DFT results

zinc-blende indium monophosphide in #216, F interstitial defect, q = -1, defect density 1×10²⁰ cm⁻³, without phonon-carrier scattering by r2SCAN + T-matrix and Boltzmann transport (remark: this method missed its lab check on dopants that give free carriers; the defect's scattering is probably a little low) -> κ<sub>lat</sub>(200 K) 49.6 W/m-K, κ<sub>lat</sub>(400 K) 27.0 W/m-K, κ<sub>lat</sub>(600 K) 17.8 W/m-K
the reaction CH3CH(CH2)NC(CH3)N* → CH3C(N)NCH(CH2)CH2* + H* on Al/Co-terminated CoAl(110) by harmonic transition-state theory on rev-vdW-DF2 (remark: this method missed its lab check on barriers) -> lg(k<sub>fwd</sub>/s⁻¹) at 200 °C 3.4, lg(k<sub>fwd</sub>/s⁻¹) at 300 °C 5.1, lg(k<sub>fwd</sub>/s⁻¹) at 400 °C 6.3, common logarithm of the rate constant of the back reaction in s⁻¹ per site, at 300 °C and unit coverages 3.6